ωB97M(2)//PBE0-D3(BJ) gives the gas-phase reaction HfMe4 → HfMe3 + Me (remark: not checked against measurements) a bond dissociation enthalpy, ΔH_298 of 342.3 kJ/mol.